Within r2SCAN shifted to the HSE06 gap, Mo2EuNaO8 (I-4) is found to have an ordinary refractive index at 589 nm of 2.11 and a refractive index along the c axis at 589 nm of 2.05. Nb3Mg5N8 (R-3m) was studied in r²SCAN, where its Nb 4d projected DOS at the Fermi level (states/eV per Nb atom) equals 0.60 and its N 2p projected DOS at the Fermi level (states/eV per N atom) equals 0.097. Co3O5F (P2/m) was studied in r2SCAN+U, where its ρλ along the worst axis equals 68.5 ×10⁻¹⁶ Ω m² and its degree of spin polarization of the current equals -100 %. K2Cs (P63/mmc) was studied in r²SCAN, where its calculated band-gap energy equals 0.00 eV. ZnAgCuZr (F-43m) was studied in r²SCAN (remark: metallic, and in good metals electrons carry most of the heat), where its bulk-to-shear modulus ratio equals 2.56, its longitudinal wave velocity equals 4.76 km s⁻¹, its transverse speed of sound equals 2.41 km s⁻¹, its mean sound speed equals 2.70 km s⁻¹, its Debye characteristic temperature equals 320 K and its amorphous limit of the lattice thermal conductivity equals 0.84 W m-1 K-1. Within r²SCAN, Ir3RhHf4 (I4/mmm) is found to have a number of electrons in occupied 5d states per Hf atom of 2.9, an EF-referenced center of mass of the occupied Hf 5d partial DOS of -3.58 eV, a number of electrons in occupied 4d states per Rh atom of 8.3, an EF-referenced center of mass of the occupied Rh 4d partial DOS of -3.28 eV, a number of electrons in occupied 5d states per Ir atom of 8.0 and an EF-referenced center of mass of the occupied Ir 5d partial DOS of -3.61 eV. CuNiSr2 (P63/mmc) was studied in r2SCAN+rVV10 (remark: metallic, and in good metals electrons carry most of the heat), where its bulk-to-shear modulus ratio equals 2.55, its longitudinal wave velocity equals 3.17 km s⁻¹, its transverse speed of sound equals 1.61 km s⁻¹, its mean sound speed equals 1.80 km s⁻¹, its Debye characteristic temperature equals 174 K and its amorphous limit of the lattice thermal conductivity equals 0.37 W m-1 K-1. Within r2SCAN+rVV10 shifted to the HSE06 gap, C24H24CuN6O14S2 (P-1) is found to have a photon energy at which the direct absorption coefficient reaches 1 μm⁻¹ of 3.58 eV, a calculated excess of the optical onset over the energy gap of 0.16 eV, a photon energy at which the direct absorption coefficient reaches 10 μm⁻¹ of 5.22 eV, an α_dir(589 nm) of 0.00 per μm and an ideal solar conversion efficiency of a 0.5 micron thick PV cell without phonon-assisted absorption of 0.4 %. Within r2SCAN+rVV10, V2NiTe5 (Cmcm) is found to have a Bader volume averaged over Ni sites of 13.5 Å^3, a Bader volume averaged over V sites of 11.1 Å^3 and a Bader volume averaged over Te sites of 33.4 Å^3. Ca2MgCu3 (P63/mmc) was studied in r²SCAN, where its number of electrons in occupied 3d states per Cu atom equals 9.8 and its EF-referenced center of mass of the occupied Cu 3d partial DOS equals -2.92 eV. Eu2SBr2 (R-3m) was studied in r2SCAN+rVV10, where its ΔE_hull equals 57 meV per atom, its cohesive energy per atom equals 4.50 eV atom⁻¹ and its mass density equals 5.38 g/cc. GaIrY2 (P21/m) was studied in r²SCAN, where its hyperbolic bandwidth equals 0.00 eV and its average imaginary part of the interband relative permittivity (800–2500 nm) equals 37. Within r2SCAN+U, CoAlTeO6 (C2/c) is found to have an abs(m_spin) on Co (SOC) of 3.08 Bohr magnetons. Within r²SCAN, Zr2ScAg2S6 (P-31m) is found to have an Ag 4d projected DOS at the Fermi level (states/eV per Ag atom) of 0.050, a Sc 3d projected DOS at the Fermi level (states/eV per Sc atom) of 0.62, a Zr 4d projected DOS at the Fermi level (states/eV per Zr atom) of 1.03 and a S 3p projected DOS at the Fermi level (states/eV per S atom) of 0.11. Within r2SCAN+rVV10, Tl2Hg3Te4 (C2/c) is found to have an electron effective mass mn* (density of states) of 0.15 m_0, a CB effective density of states at 300 K of 1.4e+18 cm^-3, an energy of the next conduction band above the lowest one of 0.93 eV, a hole effective mass mp* of 0.54 m_0, a hole DOS effective mass of 0.70 m_0 and an effective density of states for holes at T = 300 K of 1.5e+19 cm^-3. Within r2SCAN+U, ScMn2Sr3O9 (P-3m1) is found to have a Sr 4d projected DOS at the Fermi level (states/eV per Sr atom) of 0.027, a Mn 3d projected DOS at the Fermi level (states/eV per Mn atom) of 0.004, a Sc 3d projected DOS at the Fermi level (states/eV per Sc atom) of 0.004 and an O 2p projected DOS at the Fermi level (states/eV per O atom) of 0.38.